Computed values

BaScSe<sub>2</sub>F (#123) was studied in r2SCAN+SOC, where its undoped Seebeck coefficient α at 600 K (scattering rate ∝ DOS) equals -153 μV K⁻¹ and its undoped Seebeck coefficient α at 900 K (scattering rate ∝ DOS) equals -181 μV K⁻¹.

Gd2Sn2O7 (Fd-3m) (at 600 K) was studied in DFT (r2SCAN), where its cutoff frequency for 50% of the phonon heat transport equals 49 cm⁻¹ and its cutoff frequency for 90% of the phonon heat transport equals 223 cm⁻¹.